{"formula": "InAl5P2As4", "sg": "P3m1", "case": "at 1 GPa", "xc": "MS1", "volume per atom [Å3/atom]": 22.9}
{"formula": "Tl3AsTe3", "sg": "R3m", "xc": "PET-OMAD-S (machine-learned potential)", "volume per atom [Å3/atom]": 31.9}
{"formula": "CaYSe2", "sg": "P4/mmm", "xc": "AM05", "volume per atom [Å3/atom]": 24.0}
{"formula": "Zr4RhGa", "sg": "P4/mcc", "xc": "r2SCAN", "volume per atom [Å3/atom]": 20.2}
{"formula": "K2MnGeF6", "sg": "R-3", "xc": "HSE06", "volume per atom [Å3/atom]": 15.9}
{"formula": "Sr3HfSnO7", "sg": "I4mm", "xc": "PBEsol", "volume per atom [Å3/atom]": 14.3}
{"formula": "HfPt2Se4Te2", "sg": "Cm", "case": "+2% biaxial strain in the (001) plane", "xc": "rev-vdW-DF2", "volume per atom [Å3/atom]": 24.4}
{"formula": "AgCu4CoSn2", "sg": "Pmm2", "case": "+1% biaxial strain in the (010) plane", "xc": "optPBE-vdW", "volume per atom [Å3/atom]": 15.5}
{"formula": "LiTiPb2O6", "sg": "R3", "xc": "MACE-MPA-0 (machine-learned potential)", "volume per atom [Å3/atom]": 13.8}
{"formula": "C22H32O4", "sg": "P-1", "xc": "r2SCAN+D3(BJ)", "volume per atom [Å3/atom]": 8.0}
{"formula": "Hf2OsIn", "sg": "P4/mmm", "xc": "r2SCAN", "volume per atom [Å3/atom]": 19.6}
{"formula": "HfTi2N2", "sg": "Immm", "xc": "vdW-DF3-opt1", "volume per atom [Å3/atom]": 12.1}
{"formula": "Mg2RhCuO6", "sg": "R3", "case": "+2% uniaxial strain along [11-20]", "xc": "r2SCAN", "volume per atom [Å3/atom]": 10.0}
{"formula": "Ti2Ag5", "sg": "R-3m", "case": "at 3 GPa", "xc": "PBEsol", "volume per atom [Å3/atom]": 16.3}
{"formula": "PtSeO4", "sg": "Cmcm", "case": "at 7.5 GPa", "xc": "r2SCAN+rVV10", "volume per atom [Å3/atom]": 11.0}
{"formula": "ZrNbCN", "sg": "Pmma", "case": "+1% biaxial strain in the (001) plane", "xc": "LAK", "volume per atom [Å3/atom]": 12.3}